Calculated properties

We ran r²SCAN on a neutral Ag-on-In antisite (4-fold site) in Sr2Ag4In3Al in P-4m2 (30-atom cell) and found that its average displacement of first-nearest-neighbor atoms away from the defect site is -0.027 Å and its maximum atomic displacement in the host lattice is 0.289 Å.
When a SrGaSi(112̄0) slab in P6̄m2, no. 187 (22.9-Å-thick slab) is calculated with r²SCAN, the mean nearest-neighbour distance is 2.729 Å, the geometric slab thickness excluding atomic radii is 21.64 Å and the shortest interatomic distance is 2.384 Å.
We ran MS-B86bl on the neutral point defect V_Mo (next to 10 Mo and 4 Ta) in TaMo₂ in P4/mmm, no. 123 (tantalum-rich, 24 atoms/cell) (remark: doubtful: it includes the strain energy of another functional's geometry) and found that its formation energy E_f is 3.57 eV.
When Ca₂NiO₄ in Fd3̄m, no. 227 is calculated with r²SCAN, the Hill shear modulus is 50.76 GPa, the Young's modulus (Voigt–Reuss–Hill average) is 133.7 GPa, the C11 is 216.6 GPa, the C12 is 74.81 GPa, the C44 is 40.49 GPa and the maximum site-projected spin moment is 2.037 μ_B.